Simulation summary

Formula & Symmetry & Functional & Nearest neighbours (Ca–Pd) [Å] & Nearest neighbours (Y–Pd) [Å] \\
\hline
CaYPd$_2$ & Fm$\bar{3}$m & r2SCAN & 3.02 & 3.02 \\